Within r²SCAN+rVV10, BaZnPF (space group P4/nmm) is found to have a density of 5.24 g/cm³, an energy above competing phases of -17 meV/atom and a cohesive energy of 4.22 eV/atom.
PbNb$_{5}$Se$_{8}$ (space group C2/m) was studied in r2SCAN meta-GGA, where its density equals 7.31 g/cm³, its energy above competing phases equals 87 meV/atom, its cohesive energy equals 4.84 eV/atom and its states at Fermi level equals 0.33 per eV per atom.
Within r²SCAN+D3, CaSiAsBr$_{3}$ (space group P3m1) is found to have a density of 3.70 g/cm³ and an energy above competing phases of 76 meV/atom.
Within r2SCAN meta-GGA, TbMnO3 (space group Cmcm) is found to have a density of 7.90 g/cm³, an energy above competing phases of 100 meV/atom and a states at Fermi level of 0.03 per eV per atom.
Within r2SCAN meta-GGA, Ga$_{12}$P$_{10}$Se$_{2}$S (space group Imm2) is found to have a density of 4.23 g/cm³, an energy above competing phases of 2 meV/atom and a cohesive energy of 3.60 eV/atom.
Within r²SCAN+rVV10, CsAuCl3 (space group P4/mbm) is found to have a density of 5.04 g/cm³, an energy above competing phases of 7 meV/atom, a cohesive energy of 2.99 eV/atom and a states at Fermi level of 0.10 per eV per atom.
BaPb$_{4}$Se$_{5}$ (space group I4/m) was studied in r²SCAN+rVV10, where its density equals 7.42 g/cm³, its energy above competing phases equals 11 meV/atom and its cohesive energy equals 3.80 eV/atom.
Na$_{2}$FeInO$_{4}$ (space group Pmm2) was studied in r2SCAN meta-GGA, where its density equals 4.05 g/cm³, its energy above competing phases equals 156 meV/atom and its cohesive energy equals 4.26 eV/atom.
Au2O(SeO3)2 (space group Pba2) was studied in r²SCAN+rVV10, where its density equals 7.03 g/cm³, its energy above competing phases equals 5 meV/atom and its cohesive energy equals 3.50 eV/atom.
YReB$_{4}$ (space group Cmmm) was studied in r2SCAN meta-GGA, where its density equals 8.51 g/cm³, its cohesive energy equals 6.67 eV/atom and its states at Fermi level equals 0.302 per eV per atom.
Within r2SCAN meta-GGA, AcPdSn (space group Imm2) is found to have a density of 9.32 g/cm³, an energy above competing phases of -30 meV/atom, a cohesive energy of 4.55 eV/atom and a states at Fermi level of 0.41 per eV per atom.
Within DFT-LDA, PdSb$_{6}$P (space group R$\bar{3}$m) is found to have a density of 7.52 g/cm³ and a states at Fermi level of 0.46 per eV per atom.
Zr$_{4}$PSI$_{4}$ (space group P2/m) was studied in DFT-LDA, where its density equals 6.26 g/cm³ and its states at Fermi level equals 0.43 per eV per atom.
Hg$_{2}$BOF$_{3}$ (space group Pnma) was studied in r²SCAN+rVV10, where its density equals 7.47 g/cm³, its energy above competing phases equals 7 meV/atom and its cohesive energy equals 3.91 eV/atom.
Within r2SCAN meta-GGA, ScNb2B4C (space group R-3m) is found to have a density of 5.96 g/cm³, a cohesive energy of 7.00 eV/atom and a states at Fermi level of 0.275 per eV per atom.
TlLaCdSe3 (space group R3m) was studied in r2SCAN meta-GGA, where its density equals 6.12 g/cm³, its energy above competing phases equals 28 meV/atom and its cohesive energy equals 3.78 eV/atom.
PrBO$_{3}$ (space group Pnma) was studied in r2SCAN meta-GGA, where its density equals 5.51 g/cm³ and its energy above competing phases equals -94 meV/atom.
NaI (space group P6$_{3}$/mmc) was studied in r²SCAN+rVV10, where its density equals 3.81 g/cm³, its energy above competing phases equals 7 meV/atom and its cohesive energy equals 2.75 eV/atom. Experiment gives NaI (Fm-3m) a density of 3.67 g/cm³ and a cohesive energy of 121 kcal/mol (heat of vaporization).
Ge$_{7}$Sb$_{2}$Se$_{10}$ (space group Cm) was studied in r²SCAN+rVV10, where its density equals 5.66 g/cm³, its energy above competing phases equals 49 meV/atom and its cohesive energy equals 3.42 eV/atom.
Within r2SCAN meta-GGA, Cu$_{2}$BeSiSe$_{4}$ (space group Pmn2$_{1}$) is found to have a density of 5.06 g/cm³, an energy above competing phases of 25 meV/atom and a cohesive energy of 3.79 eV/atom.
Within r2SCAN meta-GGA, Sr$_{4}$AlGe$_{3}$ (space group Pmm2) is found to have a density of 4.14 g/cm³, an energy above competing phases of 25 meV/atom, a cohesive energy of 3.43 eV/atom and a states at Fermi level of 0.26 per eV per atom.
Li$_{2}$ZnGa$_{2}$ (space group R$\bar{3}$m) was studied in r2SCAN meta-GGA, where its density equals 4.83 g/cm³, its cohesive energy equals 2.27 eV/atom and its states at Fermi level equals 0.26 per eV per atom.
K$_{2}$AlF$_{5}$ (space group P4/mmm) was studied in r²SCAN+rVV10, where its density equals 2.66 g/cm³, its energy above competing phases equals 22 meV/atom and its cohesive energy equals 4.81 eV/atom. In experiments on K2AlF5 (K2AlF5-3, orthorhombic Pbcn), the density is 2.97 g/cm³ (single crystal, 293 K, X-ray density, single-crystal X-ray diffraction).
RhSCl (space group Pmmn) was studied in r²SCAN+rVV10, where its density equals 4.80 g/cm³, its energy above competing phases equals 17 meV/atom and its cohesive energy equals 4.16 eV/atom.
KPt$_{2}$Cu$_{2}$Sb$_{2}$ (space group R$\bar{3}$m) was studied in r2SCAN meta-GGA, where its density equals 8.77 g/cm³, its energy above competing phases equals 67 meV/atom, its cohesive energy equals 3.93 eV/atom and its states at Fermi level equals 0.34 per eV per atom.
Ag$_{2}$GaS$_{2}$Cl (space group Cmc2$_{1}$) was studied in r²SCAN+rVV10, where its density equals 4.90 g/cm³, its energy above competing phases equals 21 meV/atom and its cohesive energy equals 3.42 eV/atom.
Li4Zn5Si3 (space group Pmm2) was studied in r²SCAN+rVV10, where its density equals 4.18 g/cm³, its cohesive energy equals 2.55 eV/atom and its states at Fermi level equals 0.238 per eV per atom.
BiSBr (space group Pmmn) (treated as non-magnetic) was studied in r²SCAN+rVV10, where its density equals 5.86 g/cm³ and its cohesive energy equals 2.96 eV/atom. In the lab, BiSBr (Pnma) shows a density of 6.83 g/cm³ (298 K, X-ray).
NaYO$_{2}$ (space group P6$_{3}$/mmc) was studied in r2SCAN meta-GGA, where its density equals 4.26 g/cm³, its energy above competing phases equals 37 meV/atom and its cohesive energy equals 5.74 eV/atom.
Within optB86b-vdW, Ge$_{2}$As$_{2}$Se$_{5}$ (space group P$\bar{3}$m1) is found to have a density of 5.59 g/cm³ and an energy above competing phases of 8 meV/atom.
Within r2SCAN meta-GGA, MoO3·H2O (space group P21) is found to have a density of 3.69 g/cm³, an energy above competing phases of 0 meV/atom and a cohesive energy of 4.73 eV/atom. Experiment gives H2MoO4 (phase not stated) a density of 3.112 g/cm³.
Within r²SCAN+rVV10, Rb$_{2}$KAg$_{3}$As$_{2}$ (space group R$\bar{3}$m) is found to have a density of 4.94 g/cm³ and a cohesive energy of 2.67 eV/atom.